| crystal | space group | case | functional | remark | surface energy γ [J m⁻²] |
|---|---|---|---|---|---|
| MgNi4As2 | P42/mnm | (211) surface, no spin | r2SCAN | - | 1.2 |
| orthorhombic Fe2O(NO3)4 | Fdd2, No. 43 | (131) facet | r2SCAN+U+rVV10 | may be polar | 0.3 |
| MgSe2 | Pnnm | (001) surface | r2SCAN | - | 0.5 |
| K7AgV8Te8O48 | P-3 | (0001) surface | r2SCAN | may be polar | 0.7 |